DFT results

crystal	symmetry	method	magnetization M [μB/atom]
Ba2Zr11ZnAl2Bi2	I4/mmm	r²SCAN	0.00
MgSc6C2O6	Cmcm	r²SCAN	0.00